Computed values

crystal; system; theory; remark; quadrupole coupling C_Q of ¹¹⁵In [MHz]; field-gradient asymmetry η
non-crystalline InGaZnO4 formed by cooling at 270 kelvin per picosecond; "In atom (bonded to 6 O; 3.19 Å from the defect) at interstitial H (charge +1; as a hydroxyl; nearest metals In at 2.6 Å, In at 2.7 Å, In at 2.8 Å, Ga at 2.8 Å and Zn at 2.9 Å)"; DFT (r2SCAN); "such values missed their lab check, which had only other elements; a learned potential made the glass; includes a lasting rearrangement of the glass"; 169; 0.74